{"formula": "Ca4SbB3O10", "sg": "Cm", "xc": "PBE+D3", "volume per atom [Å³/atom]": 13.0}
{"formula": "GaSbSe3", "sg": "R3m", "case": "at 8 GPa", "xc": "DFT (r2SCAN)", "volume per atom [Å³/atom]": 20.9}